Simulation summary

According to r2SCAN+U, Li2NiO2F in C2/m has a MFP above which phonons contribute half of κL at 300 K from the Boltzmann transport equation with r²SCAN+U of 8.0 nm, a relative weight of four-phonon processes in the scattering of heat-conducting phonons at 300 K (r2SCAN+U Boltzmann transport) of 19.7 % and a κL/κL,bulk for 50 nm grains at 300 K (r2SCAN+U) of 78 %. According to r2SCAN+U, O′3-type Co2Na3SbO6 has a MFP above which phonons contribute half of κL at 300 K from the Boltzmann transport equation with r²SCAN+U of 29.5 nm, a relative weight of four-phonon processes in the scattering of heat-conducting phonons at 300 K (r2SCAN+U Boltzmann transport) of 6.6 % and a r2SCAN+U isotope effect P = κ_pure/κ_nat − 1 on the lattice thermal conductivity at 300 K of 0.12 %. According to r2SCAN+U, cubic Mo2MgO4 in Fd-3m, no. 227 has a MFP above which phonons contribute half of κL at 300 K from the Boltzmann transport equation with r²SCAN+U of 166.7 nm and a relative weight of four-phonon processes in the scattering of heat-conducting phonons at 300 K (r2SCAN+U Boltzmann transport) of 19.0 %. According to r2SCAN+U, orthorhombic Mn2Mg11O13 in Immm, no. 71 has a MFP above which phonons contribute half of κL at 300 K from the Boltzmann transport equation with r²SCAN+U of 40.4 nm and a relative weight of four-phonon processes in the scattering of heat-conducting phonons at 300 K (r2SCAN+U Boltzmann transport) of 7.0 %.